Simulation summary

Q: What does DFT-r2SCAN give for S-site P (next to 3 Cd and 1 Hg) in rhombohedral Cd₃Hg₂Zn₂S₇ [R3m] (doped with 14.3% phosphorus) (remark: doubtful)?
A: The net spin moment of the cell is 0.354 μB and the largest spin moment on one atom is 0.197 μB.

Task: estimate the DFT-r2SCAN result for a neutral Au vacancy (site 3 of 3) in PdAu3 [Pmm2] (32-atom cell).
Answer: mean outward shift of the defect site's first shell of neighbours -0.047 Å and largest shift of a host atom 0.106 Å

Q: What does DFT-PBEsol give for the (10-11) surface of Fe3Ge2 [R-3m] (16.7 Å film)?
A: The density of states within about 0.2 eV of the Fermi level is 0.675 states/eV per atom, the spin polarisation near the Fermi level is -26.99 % and the largest spin moment on one atom is 2.148 μB.

Q: What does DFT-PBEsol give for a (110)-oriented film of AuZn₂Ga (thickness ≈ 7 Å, Ag substituted for the outermost Au)?
A: The calculated band gap is 0.00 eV.

Task: estimate the DFT-HSE06 result for orthorhombic TlSbO₄ [Cmmm].
Answer: calculated band gap 1.16 eV

Task: estimate the HSE12s result for the (112̄0) facet of rhombohedral BaSrNCl [R3m] (7.9 Å thick film).
Answer: calculated smallest direct gap 1.547 eV

Q: What does r²SCAN+rVV10 give for Ge-site Li (site 2 of 2) in trigonal ScGe₂BiSe₅ [P3m1] (1-in-8 replacement)?
A: The lattice constant a is 3.900 Å, the lattice constant c is 17.13 Å, the mean distance from the doped site to its 3 nearest neighbours is 2.480 Å and the change in volume per atom is -0.989 %.

Q: What does r²SCAN+rVV10 give for neutral Mo on the Te site (site 1 of 3) in trigonal MoSTe [P3m1] (36-atom supercell, referenced to the pure elements)?
A: The defect formation energy is 3.91 eV.

Q: What does DFT-PBEsol give for S-site P (site 2 of 3) in monoclinic Sr₂Hf₃S₈ [C2/m] (1-in-16 replacement)?
A: The substitution energy is 2.79 eV.

Q: What does r²SCAN+D3(BJ)-ATM give for Hf substituting for Ti (site 1 of 3) in Ti5Pt5Ge2Si3 [Imm2] (1 in 10)?
A: The calculated widest gap near the Fermi level is 1.136 eV and the calculated gap between filled and empty levels is 1.136 eV.

Task: estimate the DFT-HSE06 result for Bi substituting for Po in K5CoPoO2 [P4/mmm] (1 in 4).
Answer: calculated widest gap near the Fermi level 1.423 eV, net spin moment of the cell 9 μB and largest spin moment on one atom 1.918 μB

Task: estimate the HSE03 result for BiSb3Se4Te2 [Cm].
Answer: calculated band gap 0.91 eV

Task: estimate the AM05 result for a neutral Si vacancy defect (next to 1 Si and 3 Sn) in triclinic Sn₅Ge₃Si₄ [P1] (24-atom supercell, referenced to the pure elements) (remark: doubtful: it includes the strain energy of another functional's geometry).
Answer: defect formation energy 1.25 eV

Q: What does HISS give for a neutral Sn vacancy defect (site 2 of 2) in monoclinic GeSiCSn [Pm] (supercell size: 32 atoms) (remark: doubtful: the run may have ended in a false, metastable or unconverged electronic or spin state)?
A: The density of states within about 0.4 eV of the Fermi level is 0.186 states/eV per atom.

Q: What does r²SCAN+SOC give for neutral N at an interstitial site in tetragonal W₈Mo [I4/mmm] (27-atom host supercell, W-rich regime) (remark: doubtful)?
A: The defect formation energy is 1.57 eV.

Q: What does r²SCAN+D3(BJ)-ATM give for vanadium-site Ta in tetragonal VWSn [I4/mmm] (1-in-10 replacement)?
A: The density of states within about 0.4 eV of the Fermi level is 0.752 states/eV per atom.

Q: What does DFT-r2SCAN give for orthorhombic LaSeCl [Pnma]?
A: The energy of formation is -2.56 eV/atom.

Task: estimate the PET-OMat-S (machine-learned potential) result for the (001) facet of monoclinic Mg₄PdBi [C2/c] (10.5 Å thick film).
Answer: surface energy 0.69 J/m2

Task: estimate the DFT-HSE06 result for the (010) facet of orthorhombic Au₂ZnAl₂ [Pmmn] (4.3 Å thick film) (remark: doubtful: it includes the strain energy of another functional's geometry).
Answer: surface energy 0.93 J/m2

Q: What does DFT-HSE06 give for Ir7Si [Fm-3m]?
A: The density of states within about 0.4 eV of the Fermi level is 0.520 states/eV per atom.

Task: estimate the r²SCAN+SOC result for Al-site Cd in monoclinic Y₃Zn₉Al₂ [C2/m] (1-in-4 replacement) (remark: doubtful: it includes the strain energy of another functional's geometry).
Answer: substitution energy 0.39 eV

Q: What does DFT (LDA) give for CoNiCuAl [F-43m]?
A: The density of states within about 0.2 eV of the Fermi level is 0.755 states/eV per atom and the mean Fermi velocity is 2.534 10⁵ m/s.

Q: What does DFT-PBEsol give for the (100) facet of tetragonal ReCr₂O₆ [P4₂/mnm] (4.5 Å thick film)?
A: The work function is 5.17 eV.

Task: estimate the PBEsol+DMFT result for tetragonal MnCo₃Al₄ [P4/mmm].
Answer: largest lasting moment of a d shell in the paramagnet 2.005 μB and largest instantaneous moment of a d shell 2.599 μB